[PBE+D3(BJ)] ordered MoS1.5Se0.5 [#156], +1.2% shear, axes [11-20] and [0001] (remark: doubtful): electron band mass = 0.57 m₀
[LDA] ScGe2SbTe5 [#156], +1.5% biaxial strain parallel to (0001): electron band mass = 0.26 m₀
[GFN1-xTB (tight binding)] anatase TiO2 [#141], +1.6% biaxial (100) strain at constant perpendicular cell length (remark: doubtful): electron band mass = 1.11 m₀ [measured: unstrained TiO2 (anatase, I41/amd): electron mass 1 m_e (single crystal)]
[PBEsol] MgHgAl4O8 [F-43m]: electron band mass = 0.29 m₀
[PBEsol] ordered Ge0.25Si0.75O2 [#10], +2% biaxial strain parallel to (001): electron band mass = 0.40 m₀
[PBE] TaNbO5 [#6], +3% strain along [001], no Poisson relaxation (remark: doubtful): electron band mass = 0.55 m₀
[PBE] Sc2InGaO6 [#164], under uniaxial strain of +3% in the [11-20] direction: electron band mass = 0.29 m₀
[PBE] Si2P2O [#36], +2% biaxial strain parallel to (001): electron band mass = 0.49 m₀
[TASK] Zr3Si3N8 [R3]: electron band mass = 0.94 m₀
[rSCAN] BiSbTe3, 2D slab, in-plane ε_xx = ε_yy = +3%: electron band mass = 0.10 m₀
[vdW-DF] ordered W0.5Mo0.5S2 [#187], +1.2% biaxial strain parallel to (0001): electron band mass = 0.70 m₀
[WC] HfZrTi2O8 [#6], under uniaxial strain of +3% in the [010] direction: electron band mass = 1.32 m₀
[LDA] hexagonal LiO [#194]: electron band mass = 0.92 m₀
[PBEsol] In3Al3P4As2 [#8], +1.6% biaxial strain parallel to (010): electron band mass = 0.10 m₀
[PBE] Ba4PdO6 [#167] (remark: doubtful): electron band mass = 2.41 m₀
[PBE] NaLiH2 [P4/mmm], +2% biaxial strain in the (001) plane, other dimensions held: electron band mass = 0.47 m₀
[r²SCAN+rVV10] AlB2N3 [#63] (remark: doubtful): electron band mass = 0.58 m₀
[PBE] MgCd3S2Se2 [#156]: electron band mass = 0.12 m₀
[PBE] Sn3GeO8 [Pmmm], +0.75% shear strain between [001] and [010]: electron band mass = 0.16 m₀
[r2SCAN] ZnGeN2 [#166]: electron band mass = 0.36 m₀
[PBE+D3] In2GaAlO6 [#187]: electron band mass = 0.24 m₀
[rVV10] AlBNP [P-6m2], on the lattice of GaBNP: electron band mass = 0.25 m₀
[PBE] CsPt2Se3 [R-3m], +1% biaxial strain in the (0001) plane, other dimensions held: electron band mass = 0.41 m₀
[vdW-DF-cx] CuAlAsCl [#160]: electron band mass = 0.20 m₀
[PBEsol] Al6P5As [#156], at 1 GPa: electron band mass = 0.32 m₀
[PBEsol] GeC2O6 [#5]: electron band mass = 0.77 m₀
[PBEsol] ordered Hg0.5Zn0.5S [#156]: electron band mass = 0.06 m₀
[GLLB-SC] In4GaP4As [#8]: electron band mass = 0.07 m₀
[r2SCAN] MgSn3Cd2O6 [#99], at 4.5 GPa (remark: doubtful: the gap is so narrow that the bands may be inverted): electron band mass = 1.28 m₀
[PBE] Cs2LiVO4 [Cmc21], +2% biaxial strain in the (001) plane (remark: doubtful): electron band mass = 4.47 m₀
[PBEsol+U] Pb2ZrHfO6 [#99]: electron band mass = 0.33 m₀
[GFN1-xTB (tight binding)] SnSi5C6 [#156], under uniaxial strain of -1.5% in the [11-20] direction (remark: doubtful): electron band mass = 0.83 m₀